Relaxed structures from a DFT study of In on Ga's site at the P core of the 90° Shockley partial in GaP (F-43m)

They can include metastable forms and reference structures, such as a clean host or a free molecule. Learned potentials proposed many of the starting structures, and made any amorphous part.

The defect in the dipole's cell (Ga287InP288, charge -2), relaxed in r2SCAN:
576
Lattice="18.8726 -18.9398 0.0166 21.1277 18.9398 -0.0294 0 0 15.4207" pbc="T T T"
P 10.56 -9.856 0.008
Ga 19.51 -9.07 0.006
P 19.55 -6.706 0.009
P 26.165 -6.716 0.007
Ga 28.389 -5.97 0.019
Ga 8.266 -5.874 0.008
Ga 21.781 -5.911 0.011
P 28.453 -3.617 0.013
P 8.177 -3.513 0.007
P 15.228 -3.541 -0.002
P 21.906 -3.548 0.013
Ga 3.656 -2.751 0.004
Ga 17.5 -2.758 0.008
Ga 24.144 -2.752 0.015
P 17.83 -0.408 0.01
Ga 1.051 0.399 0.005
Ga 7.593 0.394 0.045
Ga 20.064 0.4 0.006
P 20.339 2.758 0.006
P 13.812 2.885 -0.005
Ga 29.42 3.488 0.044
Ga 16.004 3.605 0.005
Ga 22.585 3.557 0.011
P 16.075 5.946 0.005
P 22.686 5.922 0.001
P 29.429 5.879 0.003
Ga 18.28 6.722 -0.001
Ga 24.924 6.716 -0.002
Ga 31.679 6.687 -0.016
P 11.668 9.054 -0.005
P 18.298 9.074 -0.003
P 24.955 9.082 -0.01
Ga 13.887 9.789 0.004
Ga 20.506 9.87 -0.011
Ga 27.193 9.87 -0.003
P 13.872 12.122 0.022
P 20.466 12.23 -0.02
P 27.166 12.24 -0.017
Ga 22.679 13.025 -0.022
P 3.3 -0.397 0.06
Ga 30.679 -2.911 0.163
Ga 13.382 0.587 0.236
P 31.298 -0.613 0.566
Ga 11.16 0.587 1.294
P 33.335 -0.607 1.59
P 11.772 -3.427 1.785
P 27.783 -0.477 1.819
P 10.551 2.832 1.825
P 16.314 -16.176 1.923
Ga 18.529 -15.374 1.931
P 18.426 -13.014 1.93
P 25.041 -12.977 1.912
Ga 13.909 -12.259 1.928
Ga 20.644 -12.223 1.931
P 13.911 -9.868 1.925
P 20.617 -9.862 1.931
P 27.218 -9.854 1.919
Ga 16.155 -9.071 1.933
Ga 22.833 -9.06 1.933
Ga 29.435 -9.121 1.937
Ga 9.443 -9.025 1.941
P 16.199 -6.697 1.939
P 22.87 -6.704 1.936
P 9.452 -6.628 1.93
Ga 18.448 -5.915 1.938
Ga 25.091 -5.916 1.936
Ga 11.712 -5.814 1.868
P 18.577 -3.55 1.945
P 25.196 -3.559 1.941
P 4.826 -3.525 1.939
Ga 33.752 -2.925 1.894
Ga 27.433 -2.813 1.947
Ga 14.124 -2.699 1.904
Ga 20.831 -2.75 1.941
P 21.151 -0.396 1.924
Ga 23.434 0.395 1.902
Ga 37.75 0.401 1.888
P 4.071 2.767 1.915
P 17.043 2.757 1.931
P 23.712 2.756 1.927
Ga 32.82 3.42 1.902
Ga 25.992 3.54 1.924
Ga 6.24 3.616 1.886
Ga 19.259 3.554 1.934
Ga 12.715 3.671 1.899
P 32.795 5.836 1.901
P 19.363 5.917 1.927
P 26.055 5.917 1.914
P 12.764 5.997 1.925
Ga 8.368 6.749 1.875
Ga 14.981 6.715 1.933
Ga 21.584 6.716 1.928
Ga 28.317 6.681 1.946
P 14.987 9.055 1.942
P 21.615 9.081 1.919
P 28.337 9.074 1.923
Ga 17.188 9.848 1.924
Ga 23.84 9.879 1.919
P 17.149 12.2 1.917
P 23.812 12.245 1.909
Ga 19.344 13.006 1.907
Ga 26.041 13.049 1.914
P 19.235 15.363 1.891
Ga 21.424 16.172 1.892
P 21.109 18.532 1.893
P 29.428 -6.79 1.952
Ga 31.648 -6.104 1.982
Ga 7.058 -2.68 1.973
P 14.632 -0.384 1.978
Ga 4.448 0.41 1.972
Ga 16.828 0.393 1.958
P 30.481 2.677 1.995
P 31.625 -3.802 2.068
P 6.735 -0.325 2.095
Ga 29.939 0.354 2.188
P 11.313 -0.349 3.519
Ga 34.237 0.333 3.698
Ga 12.796 -9.024 3.846
P 12.816 -6.631 3.828
Ga 10.755 -2.642 3.765
P 36.596 -0.412 3.753
Ga 1.07 0.404 3.832
P 34.02 2.705 3.813
P 13.743 2.763 3.814
P 7.281 2.892 3.834
Ga 36.265 3.526 3.812
Ga 9.478 3.662 3.768
P 22.699 5.924 3.848
P 9.468 6 3.795
Ga 24.941 6.718 3.848
Ga 31.688 6.682 3.841
Ga 11.673 6.75 3.849
P 18.286 9.052 3.847
P 24.977 9.096 3.841
Ga 20.495 9.857 3.846
Ga 27.22 9.903 3.847
P 20.457 12.218 3.835
P 27.221 12.294 3.836
Ga 16.043 12.976 3.847
Ga 22.668 13.015 3.833
P 22.553 15.374 3.822
Ga 18.118 16.18 3.809
P 19.647 -16.173 3.855
Ga 21.852 -15.372 3.862
P 15.058 -13.041 3.852
P 21.749 -13.014 3.858
Ga 17.29 -12.24 3.856
Ga 23.954 -12.214 3.854
P 10.566 -9.859 3.862
P 17.275 -9.872 3.856
P 23.922 -9.859 3.858
Ga 19.506 -9.081 3.858
Ga 26.131 -9.075 3.852
P 19.549 -6.72 3.861
P 26.146 -6.732 3.865
Ga 28.357 -5.975 3.877
Ga 15.082 -5.874 3.864
Ga 21.776 -5.922 3.864
Ga 8.338 -5.77 3.864
P 21.897 -3.569 3.866
P 28.387 -3.643 3.904
P 34.836 -3.611 3.856
P 15.179 -3.505 3.874
P 8.358 -3.356 3.867
Ga 3.633 -2.761 3.855
Ga 24.128 -2.782 3.881
Ga 17.472 -2.742 3.868
P 30.998 -0.625 3.939
P 3.3 -0.402 3.855
P 17.819 -0.394 3.917
P 24.368 -0.446 3.872
Ga 13.523 0.385 3.887
Ga 20.075 0.399 3.873
P 20.351 2.758 3.856
P 27.112 2.854 3.887
Ga 15.952 3.541 3.851
Ga 29.427 3.493 3.947
Ga 22.599 3.553 3.854
P 16.048 5.902 3.857
P 29.444 5.883 3.894
Ga 18.259 6.694 3.853
P 11.667 9.083 3.856
Ga 13.889 9.809 3.878
P 13.868 12.139 3.905
Ga 30.57 -2.869 3.963
In 26.794 0.339 3.996
Ga 7.73 0.585 4.093
Ga 9.947 0.58 5.16
P 33.469 -0.449 5.742
Ga 37.724 0.39 5.688
P 10.521 2.826 5.678
Ga 12.724 3.577 5.748
Ga 8.374 6.744 5.736
P 19.234 15.372 5.741
Ga 21.426 16.179 5.747
P 21.123 18.543 5.728
P 16.292 -16.184 5.771
Ga 18.516 -15.385 5.78
P 18.419 -13.02 5.784
P 25.042 -12.974 5.793
Ga 13.929 -12.235 5.779
Ga 20.639 -12.228 5.786
P 13.92 -9.854 5.77
P 20.613 -9.865 5.787
P 27.225 -9.852 5.776
Ga 16.161 -9.069 5.781
Ga 22.829 -9.062 5.783
Ga 29.438 -9.097 5.796
Ga 9.441 -9.031 5.789
P 29.434 -6.763 5.807
P 16.204 -6.703 5.779
P 22.866 -6.706 5.792
P 9.45 -6.634 5.789
Ga 31.639 -6.014 5.845
Ga 18.45 -5.92 5.785
Ga 25.088 -5.914 5.795
Ga 11.707 -5.819 5.774
P 4.804 -3.552 5.774
P 18.576 -3.56 5.785
P 25.2 -3.564 5.809
P 11.759 -3.427 5.774
Ga 20.824 -2.759 5.789
Ga 33.738 -2.797 5.777
Ga 7.021 -2.695 5.775
Ga 14.081 -2.68 5.823
Ga 27.419 -2.736 5.847
P 6.483 -0.38 5.849
P 21.12 -0.405 5.801
Ga 4.296 0.402 5.811
Ga 16.675 0.399 5.837
Ga 23.351 0.402 5.793
P 4.066 2.771 5.776
P 17.023 2.752 5.784
P 23.688 2.761 5.785
Ga 19.253 3.541 5.779
Ga 32.878 3.485 5.783
Ga 6.244 3.618 5.783
Ga 25.956 3.579 5.806
P 12.754 5.932 5.761
P 19.359 5.908 5.778
P 26.038 5.944 5.795
P 32.828 5.876 5.767
Ga 14.965 6.693 5.785
Ga 21.583 6.704 5.775
Ga 28.302 6.697 5.804
P 14.982 9.039 5.8
P 21.613 9.07 5.77
P 28.331 9.084 5.781
Ga 17.186 9.833 5.774
Ga 23.838 9.865 5.769
P 17.154 12.184 5.764
P 23.804 12.229 5.759
Ga 19.343 13.011 5.759
Ga 26.031 13.029 5.758
P 31.609 -3.685 5.897
P 14.38 -0.328 5.943
P 30.635 2.653 5.88
P 28.054 -0.503 5.978
Ga 31.118 0.296 6.046
P 9.796 -0.372 7.367
Ga 10.402 -2.666 7.612
Ga 26.696 0.337 7.632
Ga 34.567 0.368 7.582
Ga 9.494 3.632 7.621
P 19.639 -16.176 7.709
Ga 21.843 -15.376 7.714
P 15.069 -13.016 7.71
P 21.749 -13.013 7.713
Ga 17.3 -12.225 7.713
Ga 23.945 -12.186 7.708
P 10.553 -9.868 7.719
P 17.275 -9.859 7.713
P 23.922 -9.839 7.712
Ga 12.795 -9.059 7.7
Ga 19.507 -9.072 7.714
Ga 26.138 -9.067 7.704
P 12.838 -6.679 7.682
P 19.544 -6.71 7.718
P 26.162 -6.719 7.72
Ga 28.382 -5.973 7.745
Ga 8.266 -5.874 7.717
Ga 15.098 -5.906 7.708
Ga 21.773 -5.915 7.717
P 21.888 -3.555 7.723
P 34.841 -3.648 7.682
P 8.177 -3.513 7.716
P 15.223 -3.545 7.707
Ga 3.658 -2.751 7.712
Ga 17.493 -2.762 7.715
Ga 24.117 -2.752 7.712
P 17.817 -0.412 7.718
P 24.418 -0.401 7.712
P 36.771 -0.423 7.67
Ga 1.061 0.4 7.713
Ga 20.045 0.4 7.711
P 27.057 2.711 7.712
P 34.075 2.707 7.699
P 7.334 2.779 7.689
P 20.335 2.756 7.712
P 13.813 2.884 7.702
Ga 16.006 3.603 7.711
Ga 22.582 3.555 7.709
Ga 36.293 3.558 7.683
P 29.419 5.839 7.724
P 16.077 5.944 7.712
P 22.684 5.921 7.709
P 9.464 5.973 7.657
Ga 11.675 6.718 7.685
Ga 18.282 6.719 7.706
Ga 24.921 6.719 7.72
Ga 31.663 6.669 7.691
P 11.67 9.054 7.693
P 18.299 9.072 7.703
P 24.954 9.084 7.707
Ga 13.88 9.817 7.725
Ga 20.508 9.868 7.697
Ga 27.194 9.867 7.709
P 20.468 12.228 7.687
P 27.166 12.238 7.693
Ga 16.051 12.95 7.69
Ga 22.68 13.024 7.687
P 22.572 15.383 7.674
Ga 18.128 16.15 7.678
P 28.441 -3.632 7.763
P 3.307 -0.397 7.769
Ga 7.594 0.395 7.752
Ga 29.374 3.428 7.761
P 13.856 12.159 7.755
Ga 30.65 -2.903 7.891
Ga 13.385 0.585 7.943
P 31.214 -0.609 8.382
Ga 11.161 0.586 9.002
P 33.292 -0.6 9.314
P 11.77 -3.43 9.495
P 10.552 2.832 9.533
P 16.326 -16.171 9.629
Ga 18.539 -15.37 9.639
P 18.428 -13.011 9.638
P 25.042 -12.98 9.621
Ga 13.904 -12.261 9.637
Ga 20.645 -12.223 9.64
P 13.906 -9.871 9.635
P 20.614 -9.863 9.64
P 27.221 -9.861 9.626
Ga 16.151 -9.074 9.643
Ga 22.829 -9.066 9.642
Ga 29.446 -9.147 9.641
Ga 9.438 -9.031 9.649
P 16.193 -6.701 9.649
P 22.858 -6.71 9.644
P 9.45 -6.632 9.64
Ga 18.441 -5.918 9.647
Ga 25.077 -5.93 9.642
Ga 11.709 -5.817 9.578
P 25.162 -3.573 9.643
P 4.828 -3.525 9.648
Ga 33.748 -2.913 9.612
Ga 20.812 -2.752 9.648
Ga 14.122 -2.701 9.615
P 27.628 -0.451 9.623
Ga 23.34 0.41 9.624
Ga 37.789 0.411 9.594
P 4.072 2.765 9.624
P 17.042 2.754 9.639
P 23.679 2.762 9.643
Ga 32.82 3.421 9.615
Ga 25.965 3.53 9.642
Ga 6.241 3.613 9.595
Ga 19.257 3.552 9.642
Ga 12.716 3.669 9.607
P 32.784 5.831 9.614
P 19.361 5.915 9.636
P 26.044 5.907 9.642
P 12.765 5.996 9.631
Ga 8.369 6.743 9.583
Ga 14.982 6.713 9.638
Ga 21.582 6.714 9.635
P 14.99 9.053 9.646
P 21.615 9.08 9.628
P 28.333 9.064 9.635
Ga 17.192 9.842 9.632
Ga 23.838 9.882 9.631
P 17.156 12.193 9.624
P 23.812 12.247 9.62
Ga 19.351 13 9.617
Ga 26.042 13.05 9.622
P 19.246 15.357 9.601
Ga 21.434 16.17 9.602
P 21.135 18.531 9.609
P 29.441 -6.821 9.653
Ga 31.635 -6.058 9.728
P 18.563 -3.554 9.656
Ga 27.38 -2.813 9.659
Ga 7.06 -2.681 9.682
P 14.628 -0.386 9.69
P 21.091 -0.396 9.654
Ga 4.454 0.41 9.681
Ga 16.825 0.391 9.67
P 30.471 2.634 9.739
Ga 28.307 6.666 9.655
P 31.593 -3.727 9.84
P 6.739 -0.325 9.804
Ga 29.813 0.334 10.017
P 11.312 -0.349 11.229
P 36.617 -0.413 11.442
Ga 34.311 0.377 11.355
P 12.812 -6.635 11.539
Ga 10.755 -2.642 11.475
Ga 1.087 0.406 11.544
Ga 26.588 0.371 11.511
P 34.05 2.73 11.515
P 13.742 2.763 11.525
P 7.281 2.89 11.545
Ga 36.294 3.546 11.516
Ga 9.478 3.658 11.478
P 9.468 5.996 11.505
Ga 31.672 6.671 11.55
P 20.463 12.214 11.545
P 27.22 12.295 11.545
Ga 22.672 13.016 11.544
P 22.56 15.374 11.532
Ga 18.13 16.17 11.513
P 19.651 -16.174 11.565
Ga 21.855 -15.376 11.572
P 15.066 -13.027 11.56
P 21.746 -13.019 11.568
Ga 17.299 -12.232 11.564
Ga 23.95 -12.226 11.563
P 10.556 -9.868 11.572
P 17.277 -9.866 11.566
P 23.91 -9.875 11.567
Ga 19.508 -9.077 11.567
Ga 26.12 -9.109 11.559
Ga 12.79 -9.03 11.556
P 26.119 -6.772 11.569
P 19.548 -6.715 11.57
Ga 28.342 -6.091 11.573
Ga 15.079 -5.877 11.575
Ga 21.775 -5.916 11.57
Ga 8.338 -5.77 11.573
P 28.326 -3.774 11.568
P 21.89 -3.556 11.573
P 34.849 -3.622 11.552
P 15.175 -3.507 11.587
P 8.358 -3.356 11.578
Ga 3.639 -2.761 11.565
Ga 24.118 -2.764 11.569
Ga 17.467 -2.744 11.583
P 3.312 -0.402 11.567
P 17.804 -0.395 11.64
P 24.37 -0.405 11.566
Ga 13.522 0.385 11.599
Ga 20.051 0.403 11.604
P 27.062 2.714 11.592
P 20.339 2.76 11.573
Ga 15.953 3.537 11.561
Ga 22.582 3.563 11.568
P 16.048 5.896 11.563
P 22.691 5.93 11.564
P 29.421 5.853 11.607
Ga 11.676 6.739 11.56
Ga 18.26 6.69 11.563
Ga 24.933 6.723 11.562
P 18.289 9.047 11.557
P 11.672 9.069 11.567
P 24.974 9.099 11.554
Ga 13.893 9.795 11.582
Ga 20.498 9.853 11.556
Ga 27.217 9.905 11.554
P 13.88 12.127 11.609
Ga 16.055 12.962 11.554
Ga 29.397 3.454 11.663
Ga 30.449 -2.931 11.766
Ga 7.73 0.584 11.805
P 29.874 -0.623 12.297
Ga 9.946 0.579 12.872
P 27.826 -0.606 13.248
P 33.465 -0.467 13.324
Ga 37.733 0.398 13.391
P 10.52 2.825 13.39
Ga 8.373 6.736 13.448
P 19.242 15.37 13.447
P 21.127 18.543 13.43
P 16.3 -16.179 13.478
Ga 18.524 -15.383 13.49
P 18.419 -13.02 13.494
P 25.04 -12.979 13.504
Ga 13.944 -12.22 13.489
Ga 20.639 -12.231 13.497
P 20.608 -9.869 13.497
P 27.223 -9.861 13.487
P 13.926 -9.843 13.481
Ga 16.167 -9.063 13.492
Ga 22.823 -9.074 13.493
Ga 29.442 -9.123 13.51
Ga 9.439 -9.03 13.499
P 29.439 -6.792 13.516
P 16.208 -6.697 13.49
P 22.85 -6.719 13.499
P 9.449 -6.633 13.499
Ga 31.647 -6.055 13.545
Ga 25.07 -5.955 13.5
Ga 18.454 -5.916 13.498
Ga 11.707 -5.819 13.485
P 4.804 -3.552 13.486
P 18.582 -3.556 13.498
P 25.14 -3.603 13.504
P 11.758 -3.427 13.486
Ga 27.357 -2.914 13.485
Ga 20.83 -2.754 13.505
Ga 33.741 -2.832 13.461
Ga 7.021 -2.696 13.487
Ga 14.08 -2.679 13.536
P 21.14 -0.401 13.514
Ga 4.298 0.401 13.526
Ga 23.373 0.415 13.509
P 4.065 2.769 13.489
P 17.02 2.753 13.499
P 23.676 2.77 13.5
Ga 19.248 3.544 13.497
Ga 32.919 3.531 13.486
Ga 6.243 3.614 13.494
Ga 12.723 3.575 13.461
Ga 25.945 3.554 13.492
P 12.753 5.929 13.476
P 19.356 5.91 13.493
P 26.04 5.925 13.493
P 32.841 5.905 13.473
Ga 14.968 6.681 13.492
Ga 21.579 6.707 13.491
Ga 28.295 6.705 13.507
P 14.989 9.023 13.501
P 21.612 9.072 13.484
P 28.328 9.088 13.487
Ga 17.19 9.826 13.483
Ga 23.836 9.87 13.48
P 17.162 12.178 13.472
P 23.804 12.232 13.471
Ga 19.35 13.007 13.468
Ga 26.031 13.03 13.468
Ga 21.433 16.179 13.455
P 31.618 -3.72 13.602
P 6.484 -0.381 13.563
Ga 16.669 0.401 13.558
P 30.686 2.694 13.59
P 14.375 -0.327 13.658
Ga 31.32 0.388 13.828
P 9.795 -0.372 15.08
Ga 34.537 0.349 15.243
Ga 10.402 -2.665 15.324
P 36.753 -0.423 15.349
Ga 26.857 0.387 15.32
Ga 9.493 3.631 15.334
P 19.637 -16.175 15.422
Ga 21.841 -15.376 15.427
P 15.071 -13.018 15.42
P 21.748 -13.013 15.425
Ga 17.302 -12.225 15.425
Ga 23.945 -12.186 15.42
P 17.278 -9.857 15.424
P 23.923 -9.838 15.422
Ga 12.802 -9.051 15.413
Ga 26.14 -9.066 15.415
P 12.843 -6.672 15.393
Ga 15.102 -5.901 15.421
P 34.846 -3.648 15.378
P 24.542 -0.402 15.366
P 27.111 2.742 15.387
P 34.077 2.702 15.395
P 7.333 2.778 15.401
Ga 36.296 3.553 15.393
P 9.462 5.971 15.372
Ga 11.673 6.717 15.402
Ga 16.055 12.946 15.392
P 22.569 15.385 15.387
Ga 18.131 16.15 15.377
